First-principles data

Crystal, System, Functional, Remark, Initial-state part of the Sb 3d5/2 shift (relative to Sb bonded to 3 O in gaseous Sb(OEt)3) [eV]
α-cristobalite SiO2(101) with 4.9 single silanols per nm², "Sb atom (in C5H14OSbSeSi; bonded to O and Se, and to O of the surface) of the adsorbed product of the step O-Sb(OEt)2* + Se(SiMe3)2 → O-Sb(OEt)(Se(SiMe3))* + SiMe3(OEt) (earlier: Sb(OEt)3 binds at O-H and loses OEt as EtOH), coverage 0.61 per nm²", r2SCAN ΔSCF on r2SCAN+rVV10 geometries, not checked against measurements; the product may have lower forms, 0.95